First-principles data

a-SnO2 with interstitial H, q = -1, d(H–Sn) = 1.75 Å, d_min(H···O) = 2.31 Å by r²SCAN (remark: a learned potential made the glass; this method's wavenumbers just missed their lab check) => highest harmonic wavenumber of H 1675 cm-1, Bader charge of H -0.34 e
H at an interstitial site in amorphous In-Ge oxide (In:Ge = 5:1 at. ratio), q = -1, H–In = 1.82 and 1.98 Å, nearest O at 2.51 Å from H by r²SCAN (remark: a learned potential made the glass; this method's wavenumbers just missed their lab check) => highest harmonic wavenumber of H 1586 cm-1, Bader charge of H -0.42 e
V_OH defect (one H inside an O vacancy) in a-In-Ga-Mg-O with In:Ga:Mg = 1:1:1, q = -1, d(H–Ga) = 1.57 Å, d_min(H···O) = 2.74 Å by r²SCAN (remark: a learned potential made the glass; this method's wavenumbers just missed their lab check) => highest harmonic wavenumber of H 1851 cm-1, Bader charge of H -0.43 e
H at an interstitial site in amorphous Ga-Sn oxide (Ga:Sn = 1:1 at. ratio), q = -1, H–Ga = 1.59 and 1.70 Å, nearest O at 2.35 Å from H by r²SCAN (remark: a learned potential made the glass; this method's wavenumbers just missed their lab check) => highest harmonic wavenumber of H 2128 cm-1, Bader charge of H -0.46 e
H at an interstitial site in amorphous In-Sn oxide (In:Sn = 5:1 at. ratio), q = -1, H–In = 1.77 and 1.85 Å, nearest O at 2.48 Å from H by r²SCAN (remark: a learned potential made the glass; this method's wavenumbers just missed their lab check) => highest harmonic wavenumber of H 1830 cm-1, Bader charge of H -0.40 e
interstitial H in amorphous In-W-Zn-O with an In:W:Zn atomic ratio of 3:1:2, charge state -1, H bonded to In (1.96 Å) and W (2.03 Å), closest O 2.40 Å away from H by r²SCAN (remark: a learned potential made the glass; this method's wavenumbers just missed their lab check) => highest harmonic wavenumber of H 1228 cm-1, Bader charge of H -0.52 e
H-occupied O vacancy in amorphous In-W oxide with In:W = 5:1, defect charge +1, three In–H bonds of 1.91, 2.22 and 2.41 Å, nearest O at 2.60 Å from H by r²SCAN (remark: a learned potential made the glass; this method's wavenumbers just missed their lab check) => highest harmonic wavenumber of H 1230 cm-1, Bader charge of H -0.50 e
H interstitial in amorphous In-Ga-Sn-Zn-O with atomic ratio In:Ga:Sn:Zn = 2:1:1:2, q = -1, d(H–Ga) = 1.54 Å, d_min(H···O) = 2.40 Å by r²SCAN (remark: a learned potential made the glass; this method's wavenumbers just missed their lab check) => highest harmonic wavenumber of H 2036 cm-1, Bader charge of H -0.41 e
V_OH defect (one H inside an O vacancy) in a-In-Sn-Zn-O with In:Sn:Zn = 4:1:1, q = -1, H–In = 1.92 and 1.98 Å, nearest O at 2.53 Å from H by r²SCAN (remark: a learned potential made the glass; this method's wavenumbers just missed their lab check) => highest harmonic wavenumber of H 1342 cm-1, Bader charge of H -0.48 e
V_OH defect (one H inside an O vacancy) in a-In-Al-Zn-O with In:Al:Zn = 3:1:2, q = +1, H–In = 1.80 and 2.18 Å, nearest O at 2.59 Å from H by r²SCAN (remark: a learned potential made the glass; this method's wavenumbers just missed their lab check) => highest harmonic wavenumber of H 1502 cm-1, Bader charge of H -0.42 e